| crystal | system | functional | remark | result |
|---|---|---|---|---|
| Si-Si bond oxidation in an aqueous medium with HO2⁻ as the oxidant (silicon represented by a Si(SiH3)2F-SiH3 cluster) | stepwise oxidation mechanism, 3 additional explicit waters, etchant concentration 1 mol/L | ωB97M-V/C-PCM//B3LYP-D4 | this method missed its lab check | Gibbs energy of the fourth transition state relative to the separated reactants (Si-O forms, Si-Si breaks, O-O breaks and H transfer, 25 °C) -8.8 kJ/mol; relative free energy of the product complex (PC) at 25 °C, with the sum of the isolated reactants set to zero -549.2 kJ/mol |
| the gas-phase dissociative ionization e⁻ + Si2HCl5 → Si(SiCl3)Cl2 + H⁺ + 2 e⁻ | parent molecule: pentachlorodisilane | CCSD(T)//ωB97X-D3(BJ) | not checked against measurements | Eth (thermochemical, 0 K) 17.37 eV |
| GaP | phosphorus–gallium divacancy (Vac(P)–Vac(Ga)), charge +1, spin 1/2, about Cs symmetry, nucleus: P with 4 Ga at 2.36 to 2.38 Å, 3.84 Å from the atom with the most spin | PBEsol on HSE06 geometries | - | local spin population from Voronoi analysis 0.041 electrons |
| interstitial H in amorphous In-Zn-O with an In/Zn atomic ratio of 1/5 | mean over samples | HISS + transition-state theory with r2SCAN prefactors | a learned potential made the glass; the activation energy is too high, to judge by measurements | log D (base 10, D in cm²/s) for the +1 charge state at 100 °C -17.8; log D (base 10, D in cm²/s) for the +1 charge state at 200 °C -14.3; log D (base 10, D in cm²/s) for the +1 charge state at 300 °C -12.1; log D (base 10, D in cm²/s) for the +1 charge state at 400 °C -10.5 |